Simulation summary

We ran r²SCAN-L on Si_C (site 1 of 2) in rhombohedral Ti5C3P2 (R-3m) (1 of 12 replaced) and found that its electronic DOS in a window of about ±0.4 eV centered on the Fermi energy is 0.406 states/eV per atom.
When trigonal TiVS2 (P-31m) is calculated with TPSS, the electronic DOS in a window of about ±0.4 eV centered on the Fermi energy is 0.751 states/eV per atom.
When monoclinic Mg2La3B (P2/m) is calculated with GGA-PBEsol (remark: doubtful: the average over energy may be far from the value at the Fermi level itself, and can even change the other way), the electronic DOS in a window of about ±0.4 eV centered on the Fermi energy is 0.980 states/eV per atom.
We ran LDA on Ni_Co in tetragonal TiCo2Al5 (I4/mmm) (1 of 8 replaced) and found that its electronic DOS in a window of about ±0.4 eV centered on the Fermi energy is 0.493 states/eV per atom.
We ran MS-B86bl on tetragonal MnCoPd2Ni8 (I4mm) and found that its electronic DOS in a window of about ±0.4 eV centered on the Fermi energy is 0.941 states/eV per atom, its spin polarisation of the electronic states near the Fermi level is -58.01 % and its maximum local spin moment is 3.652 μB.
When Cu substituting for Au (site 1 of 3) in La2Au4Ga3Si (C222) (1 in 12) is calculated with HISS, the electronic DOS in a window of about ±0.4 eV centered on the Fermi energy is 0.383 states/eV per atom.
When v_Ni^{×} in tetragonal Sr2NiTaO6 (I4/m) (simulation box of 40 atoms) is calculated with HSE, the electronic DOS in a window of about ±0.4 eV centered on the Fermi energy is 0.081 states/eV per atom, the net spin magnetization integrated over the cell is 0.000 μB and the maximum local spin moment is 0.802 μB.
We ran r²SCAN+D3(BJ)-ATM on O substituting for N (site 3 of 3) in Hf6TiC4N3 (R3m) (1 in 12) (remark: doubtful) and found that its electronic DOS in a window of about ±0.4 eV centered on the Fermi energy is 0.224 states/eV per atom.
We ran optB88-vdW on monoclinic In6N2P3Sb (Pm) and found that its electronic DOS in a window of about ±0.4 eV centered on the Fermi energy is 0.106 states/eV per atom.
We ran r²SCAN+SOC on orthorhombic CaAuZnGa2 (Imm2) and found that its electronic DOS in a window of about ±0.4 eV centered on the Fermi energy is 0.356 states/eV per atom.
When v_Sb^{×} in hexagonal ordered ScAs0.5Sb0.5 (P63/mmc) (simulation box of 32 atoms) is calculated with HSE, the electronic DOS in a window of about ±0.4 eV centered on the Fermi energy is 0.273 states/eV per atom.
When tetragonal CSi3 (P-4m2) is calculated with GGA-PBEsol, the electronic DOS in a window of about ±0.4 eV centered on the Fermi energy is 0.108 states/eV per atom.
We ran r²SCAN+SOC on tetragonal ScPdAuAg (I-4m2) and found that its electronic DOS in a window of about ±0.4 eV centered on the Fermi energy is 0.389 states/eV per atom.
We ran GGA-PBEsol on Ga_Al in trigonal SrInAlGe2 (P3m1) (1 of 9 replaced) and found that its electronic DOS in a window of about ±0.4 eV centered on the Fermi energy is 0.153 states/eV per atom.
When As_Si (site 1 of 3) in β′-Mg9Si5 (1 of 10 replaced) is calculated with HSE, the electronic DOS in a window of about ±0.4 eV centered on the Fermi energy is 0.193 states/eV per atom.
We ran GGA-PBEsol on v_Ir^{×} in orthorhombic Y2IrNiAl (Imm2) (simulation box of 30 atoms) and found that its electronic DOS in a window of about ±0.4 eV centered on the Fermi energy is 0.791 states/eV per atom.
When Zn_In in orthorhombic Ag5In2Sn (Pmmm) (25% Zn-doped) is calculated with HSE, the electronic DOS in a window of about ±0.4 eV centered on the Fermi energy is 0.263 states/eV per atom.
We ran r²SCAN on orthorhombic Y2Pt5Cu5 (Pmmm) and found that its electronic DOS in a window of about ±0.4 eV centered on the Fermi energy is 0.362 states/eV per atom.
When Fe2Co3Ir7 (Cmmm) is calculated with GGA-PBEsol, the electronic DOS in a window of about ±0.4 eV centered on the Fermi energy is 1.230 states/eV per atom, the spin polarisation of the electronic states near the Fermi level is -0.17 %, the Hill shear modulus is 173.7 GPa, the E_Hill is 432.8 GPa, the ω_max(Γ) of the simulation cell is 250.2 cm⁻¹ and the maximum local spin moment is 2.216 μB.
When Pb_Al in tetragonal Al (I4/mmm) (1 of 36 replaced) is calculated with HSE, the electronic DOS in a window of about ±0.4 eV centered on the Fermi energy is 0.348 states/eV per atom.
We ran MS-B86bl on a neutral N vacancy in TiV2N (P4/nmm) (32-atom cell) and found that its electronic DOS in a window of about ±0.4 eV centered on the Fermi energy is 0.885 states/eV per atom.
We ran HSE on TiTa5NiPt (Pmm2) and found that its electronic DOS in a window of about ±0.4 eV centered on the Fermi energy is 0.516 states/eV per atom, its Hill shear modulus is 113.8 GPa, its E_Hill is 291.1 GPa, its ω_max(Γ) of the simulation cell is 358.7 cm⁻¹, its mixing enthalpy with respect to P-4m2 TiTa5Pt2 and P-4m2 TiTa5Ni2 is 4.675 meV/atom and its Poisson's ratio (Hill) is 0.280.
When Mg6ZnGa2 (P-62m) is calculated with MVS, the electronic DOS in a window of about ±0.4 eV centered on the Fermi energy is 0.309 states/eV per atom.
We ran HSE03 on v_C^{×} (site 3 of 3) in rhombohedral ordered Zr0.4Ti0.6C (R-3m) (simulation box of 40 atoms) and found that its electronic DOS in a window of about ±0.4 eV centered on the Fermi energy is 0.157 states/eV per atom.
When Cu_Rh in rhombohedral Mg3Rh3In (R-3m) (1 of 12 replaced) is calculated with TM, the electronic DOS in a window of about ±0.4 eV centered on the Fermi energy is 0.294 states/eV per atom.
We ran MS2 on tetragonal ordered Sc2Hf0.5Ti0.5NbGe2 (I-42m) and found that its electronic DOS in a window of about ±0.4 eV centered on the Fermi energy is 0.704 states/eV per atom.
When tetragonal ScTi2Ga4 (I4/mmm) is calculated with r²SCAN, the electronic DOS in a window of about ±0.4 eV centered on the Fermi energy is 0.730 states/eV per atom.
We ran WC on La2RuIr3 (P63/mmc) and found that its electronic DOS in a window of about ±0.4 eV centered on the Fermi energy is 0.820 states/eV per atom.
When Zr_Ge^{×} in tetragonal ZrNbGe2Sb2 (P4mm) (simulation box of 24 atoms) is calculated with rev-vdW-DF2, the electronic DOS in a window of about ±0.4 eV centered on the Fermi energy is 0.415 states/eV per atom.
We ran SOGGA on Si_C in hexagonal Zr2AuC (P63/mmc) (1 of 8 replaced) and found that its electronic DOS in a window of about ±0.4 eV centered on the Fermi energy is 0.686 states/eV per atom.
When v_Te^{×} (next to 2 Mo and 1 W) in orthorhombic W2TiMoTe8 (Pmm2) (simulation box of 24 atoms) is calculated with HSEsol, the electronic DOS in a window of about ±0.4 eV centered on the Fermi energy is 0.301 states/eV per atom.
When v_Zn^{×} (site 1 of 3) in orthorhombic Ba4PdZn3 (Pmm2) (simulation box of 32 atoms) is calculated with GGA-PBEsol, the electronic DOS in a window of about ±0.4 eV centered on the Fermi energy is 0.883 states/eV per atom.